Computed values

PET-OMAD-S (machine-learned potential) gives MgMo2O4 [Fd-3m] (remark: without LO-TO splitting) a highest-frequency Γ mode without LO–TO splitting of 738 cm-1. PET-OMAD-S (machine-learned potential) predicts that Cs2MgPbSe4 (cesium magnesium lead selenide) [I-42m, No. 121] (remark: without LO-TO splitting) has a highest-frequency Γ mode without LO–TO splitting of 265 cm-1.